DFT results

formula & system & theory & remark & energy change on adsorption of the intact molecule (negative if bound) [eV] \\
\hline
methylated amorphous SiO$_2$ with 2.8 Si-CH$_3$/nm² and 1.4 OH/nm² (model of SiOCH) & pentakis(dimethylamido)tantalum adsorbed, surface cell area 1.45 nm² & r²SCAN+rVV10 & not checked against measurements; one patch of a glass that a learned potential made; the slab may have a lower form & -0.96 \\
clean W(110) surface & MoF6 adsorbed on a full inhibitor layer of pyridine (bound by pyridine → C5H4N* + ½ H2; 4.7 per nm²), less one molecule per cell,, surface cell area 1.48 nm² & optB88-vdW//r²SCAN+rVV10 & not checked against measurements; it binds more strongly between the inhibitors; the adsorbed precursor is ionized, so this holds only at about one per cell & -1.93 \\
bare Mo(110) & butyltrihydroxysilane adsorbed, 1.12 nm² cell & rev-vdW-DF2//r²SCAN+rVV10 & this method missed its lab check on desorption & -1.74 \\
OH- and NH-terminated β-Si$_3$N$_4$(0001) (6.0 OH/nm², 6.0 NH/nm²) & trimethoxy(propyl)silane adsorbed, surface cell area 1.50 nm² & optB88-vdW//r²SCAN+rVV10 & not checked against measurements; the slab has a lower form & -1.23 \\
bare Ru(0001) & tris(tert-butoxy)(hydroxy)silane adsorbed, 1.01 nm² cell & rev-vdW-DF2//r²SCAN+rVV10 & this method missed its lab check on desorption; crowded by its periodic images & -1.39 \\
TiN(111), with a full layer of O in the places of the next N, and H on one O in three & (ethylcyclopentadienyl)(pyrrolyl)ruthenium adsorbed, 0.93 nm² cell & RPBE//r²SCAN+rVV10 & not checked against measurements & -0.06 \\
a-Al$_2$O$_3$ (7.2 OH/nm²) & H2 adsorbed on a full inhibitor layer of pivalic acid (bound by tBuCOOH + OH* → C5H9O2* + H2O; 3.6 per nm²), surface cell area 1.11 nm² & optB88-vdW//r²SCAN+rVV10 & r2SCAN+rVV10 missed its lab check on layers' densities and losses; one patch of a glass that a learned potential made; the slab has a lower form & -0.07 \\
amorphous HfO2 with 6.7 OH per nm² & (cyclopentadienyl)tris(dimethylamido)hafnium adsorbed on a full inhibitor layer of 3-hexyne (bound by hexyne + H* → C6H11*; 2.5 per nm²), 1.19 nm² cell & rev-vdW-DF2//r²SCAN+rVV10 & not checked against measurements; one patch of a glass that a learned potential made & -0.69 \\